DFT results

## orthorhombic Cr1 Mn5 Ti6 (Cmmm, orthorhombic)
r2SCAN results
remark: doubtful
longitudinal acoustic velocity (polycrystalline average): 5.097 km s⁻¹
shear sound speed (polycrystalline): 3.092 km s⁻¹
Debye temperature derived from elastic moduli: 420.8 K

## cubic Mg1 Mo5 S8 (F-43m, cubic)
GFN1-xTB (tight binding) results
remark: without LO-TO splitting
top zone-centre optical mode: 477 cm-1